Relaxed structures from a DFT study of an O vacancy near the interface of HfO2/SiO2 on Si(110)

They can include metastable forms and reference structures, such as a clean host or a free molecule. Learned potentials proposed many of the starting structures, and made any amorphous part.

A reaction's end (H5Hf34O129Si122, charge +1), relaxed in r2SCAN:
290
Lattice="10.8885 0 0 0 11.549 0 -0.6497 0.8591 35.8661" pbc="T T T"
Si 2.408 5.853 0.164
Si 8.023 6.004 0.248
Si 6.712 7.975 0.25
Si 2.55 9.87 0.247
Si 6.765 3.961 0.325
Si 1.194 7.911 0.317
Si 7.914 10.033 0.325
Si 6.507 0.371 0.515
Si 2.586 2.132 0.462
Si 8.105 2.05 0.509
Si 1.111 3.941 0.524
Si 1.229 0.226 0.551
Si 3.935 5.958 2.074
Si 9.342 5.974 2.25
Si 5.312 7.904 2.176
Si 3.897 9.798 2.216
Si 5.364 4.065 2.258
Si 10.732 7.909 2.277
Si 9.335 9.845 2.259
Si 5.192 0.202 2.394
Si 10.765 0.166 2.441
Si 9.439 2.096 2.41
Si 3.94 2.175 2.365
Si 10.701 4.051 2.434
Si 2.6 5.978 4.11
Si 6.65 0.177 4.239
Si 6.669 4.064 4.217
Si 8.018 5.987 4.196
Si 1.198 7.882 4.205
Si 6.626 7.883 4.155
Si 2.576 9.786 4.192
Si 8.003 9.798 4.205
Si 1.254 0.178 4.294
Si 2.553 2.15 4.26
Si 7.993 2.111 4.254
Si 1.216 4.08 4.297
Si 5.29 0.186 6.149
Si 5.297 4.051 6.131
Si 3.924 5.967 6.094
Si 9.37 5.976 6.131
Si 5.291 7.878 6.095
Si 3.945 9.8 6.123
Si 9.37 9.798 6.141
Si 10.733 0.181 6.156
Si 3.944 2.124 6.154
Si 9.379 2.118 6.173
Si 10.735 4.056 6.215
Si 10.752 7.881 6.151
Si 8.003 5.968 8.042
Si 6.623 7.873 8.029
Si 1.238 11.726 8.03
Si 2.586 2.115 8.076
Si 8.013 2.115 8.102
Si 1.222 4.035 8.139
Si 6.65 4.037 8.062
Si 2.592 5.948 8.073
Si 1.24 7.886 8.068
Si 2.597 9.806 8.066
Si 7.989 9.792 8.067
Si 6.645 11.737 8.07
Si 9.426 5.976 9.912
Si -0.177 11.707 9.874
Si 3.906 2.119 10.029
Si 9.42 2.104 10.01
Si 5.325 4.009 10.013
Si 3.931 5.911 10.043
Si -0.122 7.896 9.982
Si 5.262 7.864 9.955
Si 3.928 9.807 10.032
Si 9.365 9.794 9.984
Si 5.283 11.736 9.99
Si -0.147 4.053 10.074
Si 6.868 3.998 11.823
Si 8.104 5.974 11.81
Si 6.711 7.849 11.789
Si 1.141 11.707 11.757
Si 2.383 2.146 11.864
Si 1.265 7.843 11.893
Si 8.037 9.8 11.947
Si 6.682 11.751 11.873
Si 8.13 2.036 11.979
Si 2.568 5.914 12.012
Si 2.54 9.819 11.972
Si 1.047 4.05 12.135
Si 5.165 0.4 13.631
Si 3.843 2.302 13.619
Si 5.392 4.053 13.558
Si 5.392 7.961 13.69
Si -0.105 11.673 13.711
Si 4.085 5.958 13.84
Si 9.301 5.982 13.818
Si -0.059 7.774 13.799
Si 9.495 9.663 13.842
Si 4.11 9.882 13.752
Si 9.264 1.876 14.097
Si 10.464 3.978 14.158
O 1.256 11.783 14.698
H 5.861 0.674 14.892
H 8.31 6.193 14.913
O 6.373 8.29 14.974
O 3.299 2.73 15.16
O 5.658 3.894 15.234
O 0.83 7.841 15.223
O 3.534 5.424 15.345
O 8.783 9.296 15.305
O 8.273 1.442 15.378
O 3.848 9.656 15.382
O 0.257 4.222 15.685
Si 4.133 3.97 15.874
Si 7.296 9.185 15.934
O 6.869 10.744 16.123
Si 1.279 11.527 16.278
O 0.417 10.174 16.517
Si 7.644 0.551 16.591
Si 0.909 8.63 16.618
Si 3.454 9.876 16.906
O 0.594 1.209 17.014
O 2.729 11.329 16.959
Si -0.14 4.496 17.211
O 2.409 8.667 17.237
O 9.402 5.393 17.383
O 7.198 8.452 17.366
O 6.559 1.397 17.479
O 4.082 3.834 17.475
O 8.819 11.642 17.626
O -0.053 7.983 17.723
O 1.062 5.216 18.045
O 10.388 3.167 18.066
O 4.55 9.872 18.106
Si 0.472 1.946 18.415
Si 8.625 5.741 18.733
O 7.03 5.872 18.681
Si 6.543 1.791 19.047
O 1.914 2.393 19.079
O 8.962 7.313 19.21
Hf 6.832 7.937 19.184
O 7.258 3.195 19.294
Si 10.472 7.972 19.272
Hf 3.599 3.659 19.361
Hf 9.152 11.127 19.473
O -0.085 1.002 19.635
Si 1.245 5.51 19.645
O 5.01 1.993 19.688
O 4.73 7.861 19.677
Si 4.215 9.45 19.654
O 7.293 0.62 19.935
O 2.838 5.536 19.899
O 7.737 9.617 19.871
O 0.564 6.937 20.041
O 10.393 9.419 20.002
O 8.992 4.957 20.109
O 2.735 9.829 20.135
O 0.617 4.314 20.544
Hf 6.964 4.528 20.737
O 4.93 4.589 20.702
O 5.253 10.077 20.723
O 6.622 6.671 21.036
Hf 1.635 1.531 21.085
Hf 4.426 6.617 21.425
O 9.044 11.288 21.525
Hf 6.926 10.753 21.567
O 3.196 0.527 21.812
Hf 4.648 2.066 21.763
Hf 10.074 4.65 21.939
O 6.493 2.957 21.997
O 3.079 7.987 22.026
O 0.753 11.255 22.027
O 9.507 7.43 22.098
Hf 2.473 10.034 22.135
Hf 9.959 9.418 22.224
O 8.047 5.004 22.546
O 7.767 9.198 22.596
O 5.655 11.994 22.565
O 9.447 2.865 22.695
O 1.056 2.278 22.808
H 3.111 3.667 22.788
O 3.288 5.611 22.83
Hf 7.694 7.106 22.815
O 0.917 8.799 22.914
O 0.468 5.557 23.024
O 5.553 7.365 23.145
Hf 10.138 0.89 23.206
O 3.646 3.12 23.413
Hf 1.724 7.005 23.454
Hf 7.564 2.904 23.731
O 3.755 10.051 23.779
O 8.22 0.972 23.901
O 9.798 10.507 23.88
O 5.95 4.707 24.447
Hf 4.962 11.71 24.516
Hf 4.895 8.556 24.633
O 6.28 10.156 24.599
O 5.948 1.95 24.718
Hf 4.05 5.153 24.657
Hf 1.849 2.38 24.774
O 8.315 6.749 24.752
O 3.312 7.182 24.831
O 0.171 1.218 24.987
O 3.163 0.949 25.169
O 2.165 4.356 25.289
O 0.684 6.837 25.356
Hf 8.284 10.567 25.381
O 7.913 3.525 25.648
Hf 7.159 5.451 26.021
O 5.803 7.055 25.974
O 9.718 9.237 25.998
Hf 9.789 7.361 26.111
O 8.884 12.04 26.47
O 4.544 9.278 26.609
O 5.249 11.854 26.594
Hf 6.363 2.384 26.703
O 3.848 5.517 26.732
O 1.569 2.088 26.88
Hf 1.707 5.754 26.879
O 7.359 9.847 27.024
Hf -0.114 12.098 27.046
O 4.351 2.631 27.184
O 8.565 6.18 27.332
O 1.739 10.88 27.34
Hf 3.247 0.846 27.402
O 6.185 4.32 27.394
Hf 4.477 7.412 27.513
O 0.119 4.67 27.562
O 2.468 7.622 27.627
O -0.063 7.384 27.944
Hf 5.76 10.267 27.937
Hf 1.108 9.084 28.259
O 6.783 1.697 28.474
O -0.447 1.768 28.489
Hf 4.371 4.233 28.457
O 2.427 4.596 28.514
O 10.37 10.472 28.451
Hf 1.009 3.067 28.725
Hf 9.746 5.688 28.99
O 5.406 8.562 28.962
O 4.283 11.487 28.984
O 4.904 6.104 29.064
O 2.618 1.855 29.245
O 7.989 11.328 29.561
O 8.224 4.657 29.736
Si 9.447 10.653 29.789
Si 7.284 1.2 29.919
O 0.162 4.373 30.128
O 1.692 9.002 30.073
O 4.663 3.326 30.315
O 9.093 9.184 30.253
Hf 4.084 1.169 30.595
O 8.322 2.217 30.592
O 9.742 6.792 30.619
Hf 5.349 7.238 30.685
O -0.55 11.478 30.843
O 6.014 0.936 30.874
Si 8.15 3.759 31.075
O 7.216 7.518 31.105
Si 8.77 7.932 31.203
O 3.959 8.43 31.344
Si 2.363 8.495 31.484
O 0.397 2.314 31.564
Si 0.034 3.902 31.698
Si 5.171 4.057 31.733
O 4.808 5.607 31.735
O 6.769 3.904 31.886
O 1.788 7.031 31.868
Si -0.257 0.901 32.089
O 9.373 4.09 32.107
O 3.274 11.758 32.089
O 1.1 4.651 32.645
O 9.049 8.406 32.72
O 1.963 9.502 32.668
O 4.404 3.079 32.799
O 9.264 1.142 32.906
O 0.839 11.789 33.05
Si 2.255 11.026 33.122
Si 1.282 6.198 33.155
O -0.192 6.631 33.619
Si 9.593 7.71 34.059
Si 4.35 3.043 34.44
O 2.269 6.417 34.44
Si 8.969 1.16 34.493
O 2.73 10.965 34.677
O 8.409 6.925 34.828
O 8.152 2.5 34.911
O 2.806 3.057 34.911
O 5.12 4.397 34.918
H 5.154 8.81 34.927
O 8.194 11.333 34.883
O 5.038 1.677 34.986
O -0.608 8.843 34.984
O -0.487 1.258 35.194
H -0.485 4.63 35.25

A reaction's end (H5Hf34O129Si122, charge +1), relaxed in r2SCAN:
290
Lattice="10.8885 0 0 0 11.549 0 -0.6497 0.8591 35.8661" pbc="T T T"
Si 2.404 5.851 0.168
Si 8.021 5.999 0.24
Si 6.707 7.969 0.247
Si 6.763 3.955 0.315
Si 1.187 7.908 0.317
Si 2.545 9.864 0.254
Si 7.909 10.026 0.323
Si 6.502 0.365 0.507
Si 8.103 2.042 0.5
Si 2.585 2.129 0.454
Si 1.108 3.938 0.521
Si 1.228 0.223 0.551
Si 3.93 5.955 2.075
Si 9.335 5.97 2.246
Si 5.307 7.901 2.175
Si 3.892 9.795 2.22
Si 5.361 4.061 2.251
Si 10.723 7.907 2.276
Si 9.327 9.843 2.258
Si 5.186 0.2 2.388
Si 10.758 0.165 2.438
Si 9.43 2.094 2.406
Si 3.935 2.174 2.359
Si 10.694 4.048 2.43
Si 2.591 5.976 4.108
Si 6.64 0.176 4.236
Si 6.66 4.063 4.214
Si 8.011 5.985 4.192
Si 1.189 7.881 4.204
Si 6.618 7.882 4.154
Si 2.567 9.786 4.193
Si 7.994 9.797 4.204
Si 1.245 0.178 4.292
Si 2.545 2.149 4.255
Si 7.984 2.11 4.251
Si 1.206 4.079 4.294
Si 5.279 0.187 6.145
Si 3.933 2.125 6.15
Si 5.286 4.052 6.128
Si 3.913 5.968 6.092
Si 9.36 5.976 6.13
Si 5.28 7.879 6.092
Si 3.934 9.801 6.125
Si 9.36 9.799 6.14
Si 10.723 0.182 6.154
Si 9.368 2.119 6.172
Si 10.724 4.057 6.212
Si 10.742 7.882 6.151
Si 7.99 5.972 8.04
Si 6.609 7.876 8.027
Si 1.225 11.728 8.028
Si 2.573 2.118 8.071
Si 8 2.118 8.102
Si 1.209 4.038 8.138
Si 6.637 4.04 8.06
Si 2.579 5.95 8.07
Si 1.228 7.889 8.07
Si 2.584 9.809 8.068
Si 7.976 9.795 8.065
Si 6.632 11.74 8.067
Si 9.412 5.984 9.913
Si 10.695 11.712 9.87
Si 3.892 2.123 10.025
Si 9.406 2.109 10.011
Si 5.311 4.013 10.012
Si 3.915 5.915 10.04
Si -0.135 7.902 9.986
Si 5.245 7.869 9.952
Si 3.912 9.812 10.037
Si 9.349 9.798 9.983
Si 5.269 11.74 9.985
Si -0.162 4.06 10.073
Si 6.856 4.003 11.823
Si 8.089 5.982 11.811
Si 6.69 7.854 11.787
Si 1.12 11.713 11.756
Si 2.361 2.153 11.855
Si 1.246 7.854 11.904
Si 8.018 9.801 11.946
Si 6.671 11.757 11.864
Si 8.119 2.04 11.985
Si 2.549 5.924 12.006
Si 2.525 9.831 11.981
Si 1.029 4.058 12.135
Si 5.157 0.422 13.618
Si 3.823 2.316 13.604
Si 5.372 4.068 13.55
Si 5.37 7.977 13.689
Si -0.132 11.665 13.708
Si 4.065 5.973 13.83
Si 9.283 5.986 13.82
Si -0.074 7.778 13.817
Si 9.468 9.661 13.847
Si 4.101 9.908 13.76
Si 9.244 1.877 14.112
Si 10.443 3.979 14.16
O 1.238 11.73 14.688
H 5.859 0.711 14.872
H 8.288 6.196 14.911
O 6.356 8.301 14.97
O 3.271 2.741 15.142
O 5.628 3.907 15.226
O 0.811 7.847 15.245
O 3.503 5.436 15.328
O 8.757 9.311 15.314
O 8.254 1.462 15.402
O 3.869 9.711 15.4
O 0.224 4.225 15.692
Si 4.099 3.982 15.859
Si 7.264 9.21 15.933
O 6.838 10.77 16.113
Si 1.245 11.518 16.273
Si 7.613 0.567 16.609
Si 0.915 8.63 16.643
O 0.392 10.166 16.558
Si 3.451 9.918 16.918
O 0.544 1.223 16.956
O 2.69 11.353 16.971
Si -0.198 4.486 17.213
O 2.426 8.688 17.233
O 9.345 5.388 17.364
O 7.15 8.492 17.37
O 6.532 1.396 17.517
O 4.044 3.851 17.457
O 8.786 11.637 17.637
O 0 7.959 17.775
O 10.327 3.148 18.056
O 0.992 5.186 18.073
O 4.531 9.939 18.134
Si 0.434 1.936 18.37
Si 8.56 5.771 18.7
O 6.969 5.91 18.651
O 1.894 2.386 19.018
Si 6.505 1.802 19.088
O 8.924 7.339 19.171
Hf 6.788 7.969 19.186
O 7.249 3.2 19.306
Si 10.452 7.939 19.303
Hf 3.616 3.643 19.355
Hf 9.122 11.102 19.477
O -0.078 0.969 19.592
O 4.989 2.03 19.727
Si 1.185 5.433 19.677
O 4.686 7.91 19.682
Si 4.197 9.508 19.68
O 2.774 5.489 19.916
O 7.714 9.631 19.883
O 7.279 0.632 19.972
O 8.93 5.01 20.088
O 0.469 6.849 20.098
O 10.377 9.378 20.056
O 2.723 9.904 20.169
O 0.527 4.252 20.586
Hf 6.92 4.534 20.731
O 4.899 4.625 20.696
O 5.253 10.106 20.75
Hf 1.643 1.558 20.983
O 6.589 6.694 21.026
Hf 4.408 6.65 21.423
O 9.053 11.277 21.522
Hf 6.896 10.823 21.604
O 3.168 0.602 21.811
Hf 4.538 2.207 21.928
Hf 9.987 4.914 21.933
O 6.448 3.003 22.024
O 3.047 8.021 22.026
O 9.492 7.303 22.139
O 0.77 11.411 22.072
Hf 9.906 9.386 22.244
Hf 2.45 10.093 22.17
H 1.167 3.464 22.62
O 7.959 5.036 22.556
O 7.79 9.181 22.575
O 5.614 12.058 22.576
O 9.506 3.024 22.726
O 1.172 2.493 22.763
O 3.333 5.632 22.829
Hf 7.609 7.118 22.847
O 0.887 8.835 22.916
O 0.6 5.506 22.983
O 5.533 7.445 23.119
Hf 10.084 0.942 23.189
Hf 1.759 7.032 23.462
O 3.721 2.996 23.659
Hf 7.581 3 23.725
O 8.198 1.039 23.786
O 3.758 10.081 23.764
O 9.773 10.551 23.858
O 5.959 4.741 24.443
Hf 5.015 11.745 24.545
Hf 4.002 4.935 24.569
Hf 4.842 8.561 24.646
O 6.3 10.167 24.579
O 6.046 1.944 24.77
Hf 1.986 2.335 24.843
O 8.307 6.748 24.756
O 3.303 7.185 24.838
O 0.253 1.232 24.902
O 3.192 0.812 25.276
O 2.097 4.314 25.322
O 0.668 6.81 25.343
Hf 8.289 10.531 25.398
O 7.936 3.571 25.656
Hf 7.132 5.482 26.04
O 5.84 7.126 25.994
O 9.737 9.217 25.951
Hf 9.791 7.341 26.117
O 8.926 12.052 26.394
O 4.534 9.3 26.622
O 5.332 11.852 26.637
Hf 6.425 2.388 26.73
O 3.873 5.481 26.674
O 1.616 2.053 26.897
Hf 1.723 5.729 26.856
O 7.403 9.823 27.049
Hf -0.071 12.094 27.011
O 4.381 2.605 27.176
O 8.565 6.174 27.343
Hf 3.297 0.801 27.444
O 6.202 4.32 27.412
O 1.754 10.865 27.369
Hf 4.471 7.392 27.49
O 0.131 4.667 27.578
O 2.46 7.605 27.614
Hf 5.788 10.244 27.947
O -0.082 7.397 27.951
Hf 1.113 9.069 28.267
O -0.426 1.76 28.449
Hf 4.385 4.214 28.438
O 10.368 10.48 28.418
O 6.825 1.724 28.513
O 2.441 4.572 28.488
Hf 1.029 3.054 28.74
O 5.41 8.535 28.948
Hf 9.756 5.676 28.991
O 4.882 6.095 29.048
O 4.333 11.466 29.025
O 2.643 1.839 29.268
O 7.993 11.314 29.573
O 8.243 4.636 29.744
Si 9.464 10.652 29.771
Si 7.309 1.196 29.949
O 0.183 4.359 30.137
O 1.705 8.989 30.079
O 9.143 9.175 30.24
O 4.685 3.321 30.308
Hf 4.113 1.169 30.625
O 8.364 2.2 30.618
O 9.758 6.777 30.624
Hf 5.362 7.228 30.665
O -0.531 11.484 30.819
O 6.043 0.942 30.91
Si 8.173 3.744 31.087
O 7.232 7.528 31.07
Si 8.788 7.928 31.189
O 3.977 8.417 31.34
Si 2.383 8.483 31.487
O 0.412 2.304 31.574
Si 0.052 3.893 31.709
Si 5.192 4.048 31.726
O 4.838 5.599 31.727
O 6.787 3.884 31.892
O 1.806 7.02 31.871
Si -0.247 0.887 32.083
O 9.393 4.085 32.12
O 3.293 11.754 32.11
O 1.115 4.644 32.657
O 9.05 8.401 32.711
O 1.99 9.489 32.674
O 4.411 3.07 32.786
O 9.273 1.115 32.903
O 0.846 11.766 33.042
Si 2.267 11.015 33.129
Si 1.291 6.194 33.159
O -0.186 6.63 33.614
Si 9.594 7.707 34.052
Si 4.349 3.035 34.429
O 2.273 6.418 34.447
Si 8.972 1.145 34.488
O 2.731 10.959 34.687
O 8.409 6.923 34.821
O 8.155 2.487 34.904
O 2.805 3.051 34.901
O 5.118 4.391 34.907
H 5.147 8.806 34.925
O 8.194 11.321 34.883
O 5.036 1.669 34.977
O -0.609 8.841 34.978
O -0.484 1.247 35.189
H -0.487 4.631 35.245

A reaction's end (H5Hf34O129Si122, charge +1), relaxed in r2SCAN:
290
Lattice="10.8885 0 0 0 11.549 0 -0.6497 0.8591 35.8661" pbc="T T T"
Si 2.403 5.855 0.164
Si 6.711 7.973 0.249
Si 2.546 9.867 0.249
Si 6.76 3.959 0.327
Si 8.02 5.998 0.259
Si 1.183 7.911 0.314
Si 7.908 10.033 0.324
Si 1.229 0.228 0.549
Si 6.501 0.372 0.511
Si 8.102 2.048 0.502
Si 2.584 2.136 0.458
Si 1.107 3.943 0.524
Si 3.93 5.962 2.074
Si 5.308 7.908 2.176
Si 3.891 9.801 2.22
Si 5.357 4.067 2.258
Si 9.336 5.977 2.259
Si 10.724 7.914 2.276
Si 9.329 9.851 2.259
Si 5.186 0.206 2.392
Si 10.763 0.17 2.441
Si 9.434 2.099 2.406
Si 3.934 2.179 2.364
Si 10.695 4.054 2.434
Si 2.593 5.985 4.108
Si 6.642 0.185 4.238
Si 6.662 4.071 4.217
Si 8.011 5.994 4.202
Si 1.19 7.891 4.204
Si 6.619 7.891 4.156
Si 2.569 9.794 4.195
Si 7.996 9.807 4.205
Si 1.248 0.185 4.296
Si 7.987 2.118 4.252
Si 2.546 2.157 4.261
Si 1.208 4.087 4.297
Si 5.282 0.198 6.149
Si 5.289 4.062 6.13
Si 3.916 5.978 6.092
Si 9.362 5.987 6.136
Si 5.283 7.891 6.094
Si 10.744 7.893 6.149
Si 3.937 9.812 6.127
Si 9.362 9.81 6.141
Si 10.726 0.193 6.158
Si 3.936 2.136 6.155
Si 9.37 2.129 6.175
Si 10.726 4.067 6.215
Si 1.23 0.193 8.033
Si 7.993 5.984 8.046
Si 6.613 7.889 8.029
Si 6.634 0.204 8.071
Si 2.578 2.131 8.077
Si 8.004 2.13 8.105
Si 1.213 4.049 8.139
Si 6.641 4.052 8.06
Si 2.582 5.963 8.068
Si 1.231 7.903 8.065
Si 2.588 9.822 8.069
Si 7.979 9.809 8.066
Si 9.418 5.996 9.915
Si 10.704 11.729 9.878
Si 3.896 2.138 10.033
Si 9.408 2.122 10.017
Si 5.315 4.028 10.01
Si 3.92 5.931 10.036
Si -0.134 7.919 9.977
Si 5.252 7.885 9.956
Si 3.915 9.827 10.04
Si 9.355 9.817 9.982
Si 5.272 11.754 9.991
Si -0.159 4.071 10.073
Si 6.863 4.022 11.815
Si 8.101 5.997 11.816
Si 6.709 7.874 11.783
Si 1.125 11.734 11.768
Si 2.373 2.171 11.87
Si 1.249 7.87 11.888
Si 8.031 9.824 11.948
Si 6.668 11.771 11.875
Si 8.115 2.054 11.99
Si 2.547 5.94 11.995
Si 2.526 9.845 11.983
Si 1.031 4.069 12.135
Si 5.381 4.097 13.54
Si 5.153 0.432 13.636
Si 3.836 2.34 13.623
Si 5.391 7.999 13.679
Si -0.127 11.702 13.723
Si 4.072 6.007 13.806
Si 9.295 6.001 13.827
Si -0.065 7.794 13.799
Si 9.488 9.686 13.846
Si 4.102 9.914 13.762
Si 9.225 1.894 14.125
Si 10.448 3.987 14.161
O 1.242 11.817 14.702
H 5.855 0.705 14.894
H 8.302 6.217 14.92
O 6.369 8.311 14.97
O 3.299 2.782 15.169
O 5.65 3.963 15.221
O 0.843 7.858 15.211
O 3.513 5.487 15.316
O 8.771 9.333 15.308
O 8.227 1.478 15.413
O 3.864 9.676 15.396
O 0.262 4.21 15.681
Si 4.123 4.046 15.841
Si 7.285 9.21 15.935
O 6.843 10.763 16.135
Si 1.278 11.54 16.278
O 0.419 10.185 16.507
Si 7.588 0.581 16.621
Si 0.916 8.643 16.61
Si 3.459 9.897 16.918
O 0.591 1.212 17.029
O 2.729 11.348 16.957
Si -0.125 4.491 17.207
O 2.413 8.685 17.238
O 9.411 5.38 17.372
O 7.201 8.465 17.361
O 6.476 1.387 17.525
O 4.077 3.946 17.454
O -0.058 7.993 17.703
O 8.765 11.684 17.658
O 1.078 5.223 18.024
O 10.419 3.173 18.086
O 4.55 9.903 18.126
Si 0.481 1.937 18.434
Si 8.631 5.727 18.72
O 7.037 5.85 18.657
Si 6.458 1.774 19.102
O 1.938 2.345 19.117
O 8.967 7.3 19.195
Hf 6.836 7.912 19.171
O 7.23 3.151 19.329
Hf 3.632 3.691 19.3
Si 10.468 7.977 19.252
Hf 9.081 11.109 19.491
O -0.104 0.983 19.638
Si 1.249 5.523 19.628
O 4.926 2.04 19.747
O 4.757 7.879 19.676
Si 4.217 9.46 19.67
O 2.842 5.532 19.869
O 7.677 9.61 19.891
O 7.199 0.593 19.981
O 0.58 6.96 20.015
O 10.352 9.421 19.983
O 8.988 4.939 20.095
O 2.718 9.798 20.122
O 0.603 4.342 20.522
O 4.95 4.631 20.628
Hf 6.979 4.525 20.736
O 5.194 10.088 20.802
O 6.654 6.661 21.02
Hf 1.557 1.397 21.089
H 2.994 2.906 21.13
Hf 4.466 6.618 21.432
O 9.014 11.284 21.527
Hf 6.885 10.751 21.628
O 3.187 0.538 21.731
Hf 10.087 4.66 21.941
Hf 4.623 2.135 21.961
O 6.449 2.997 22.044
O 3.092 7.972 22.017
O 0.732 11.225 21.966
O 9.525 7.415 22.093
Hf 2.499 9.987 22.132
Hf 9.96 9.407 22.222
O 8.057 5.001 22.536
O 7.788 9.186 22.594
O 5.622 12.048 22.607
O 9.456 2.88 22.717
O 1.037 2.208 22.78
O 3.345 5.585 22.796
Hf 7.709 7.096 22.822
O 0.937 8.792 22.908
O 0.502 5.548 23.013
O 5.587 7.394 23.106
Hf 10.113 0.883 23.234
Hf 1.759 6.987 23.46
O 3.728 2.938 23.601
Hf 7.582 2.924 23.767
O 3.771 10.041 23.751
O 8.213 0.972 23.878
O 9.798 10.495 23.873
O 5.968 4.685 24.439
Hf 4.007 4.892 24.546
Hf 4.878 8.511 24.626
O 6.282 10.148 24.578
Hf 4.96 11.703 24.577
Hf 1.901 2.323 24.732
O 8.33 6.708 24.745
O 6.031 1.899 24.784
O 3.334 7.126 24.817
O 0.191 1.179 24.977
O 3.129 0.819 25.229
O 2.098 4.292 25.269
O 0.692 6.824 25.35
Hf 8.27 10.54 25.398
O 7.948 3.528 25.663
Hf 7.14 5.454 26.031
O 5.857 7.097 25.986
O 9.684 9.2 25.974
Hf 9.794 7.327 26.118
O 8.891 12.032 26.453
O 4.516 9.258 26.589
O 5.251 11.824 26.625
Hf 6.421 2.356 26.745
O 3.887 5.44 26.651
Hf 1.741 5.699 26.823
O 1.585 2.066 26.871
O 7.351 9.857 27.048
Hf -0.102 12.086 27.042
O 4.386 2.591 27.174
O 8.564 6.153 27.334
Hf 3.243 0.819 27.416
O 6.221 4.286 27.416
O 1.739 10.856 27.359
Hf 4.462 7.362 27.468
O 0.133 4.677 27.555
O 2.451 7.569 27.599
Hf 5.724 10.231 27.935
O -0.111 7.411 27.967
Hf 1.113 9.056 28.263
Hf 4.385 4.196 28.434
O -0.512 10.467 28.445
O 6.803 1.624 28.504
O -0.44 1.766 28.476
O 2.446 4.576 28.477
Hf 1.022 3.058 28.706
O 5.36 8.521 28.934
Hf 9.759 5.676 28.99
O 4.895 6.076 29.028
O 4.282 11.458 29.008
O 2.629 1.853 29.249
O 8.017 11.282 29.64
O 8.243 4.624 29.726
Si 9.493 10.638 29.81
Si 7.3 1.154 29.96
O 0.183 4.354 30.124
O 1.727 8.981 30.067
O 4.684 3.305 30.305
O 9.21 9.157 30.283
Hf 4.095 1.156 30.602
O 8.334 2.191 30.608
O 9.742 6.744 30.646
Hf 5.355 7.222 30.647
O -0.491 11.48 30.842
O 6.02 0.911 30.907
O 7.224 7.545 31.032
Si 8.166 3.737 31.072
Si 8.785 7.911 31.199
O 3.984 8.412 31.355
Si 2.389 8.486 31.485
O 0.423 2.307 31.591
Si 0.051 3.893 31.698
Si 5.188 4.044 31.719
O 4.829 5.594 31.708
O 6.784 3.891 31.883
O 1.802 7.027 31.873
Si -0.233 0.893 32.102
O 9.388 4.075 32.103
O 3.281 11.762 32.105
O 1.109 4.651 32.648
O 9.005 8.366 32.733
O 1.982 9.498 32.663
O 4.411 3.082 32.794
O 9.276 1.12 32.906
Si 2.268 11.018 33.132
O 0.85 11.778 33.079
Si 1.289 6.197 33.157
O -0.185 6.632 33.621
Si 9.587 7.694 34.066
Si 4.349 3.047 34.433
O 2.272 6.417 34.446
Si 8.967 1.155 34.489
O 2.743 10.948 34.688
O 8.145 2.495 34.902
O 2.805 3.063 34.907
O 5.117 4.401 34.918
O 8.422 6.899 34.855
H 5.152 8.806 34.928
O 8.19 11.33 34.883
O 5.033 1.68 34.984
O -0.618 8.84 34.98
O -0.496 1.263 35.203
H -0.489 4.631 35.25
